Simulation summary

According to LDA, In substituting for Co in full-Heusler MnCo2Ge (site fraction 1/16) (remark: doubtful: the average over energy may be far from the value at the Fermi level itself, and can even change the other way) has a spin polarisation near the Fermi level of 2.90 %. According to HSE12s, Pd1 Ru3 Si3 Zr2 (#38) has a computed band gap of 0.00 eV. According to GFN1-xTB (tight binding), ordered Ga0.5Al0.5P0.25As0.75 (#25) has a bulk modulus of 64 GPa. According to GFN1-xTB (tight binding), a neutral C-on-Si antisite defect (next to 1 C) in C1 Ge2 Si3 (#20) (24-atom supercell) has a computed widest gap near the Fermi level of 0.394 eV and a computed gap between filled and empty levels of 0.394 eV.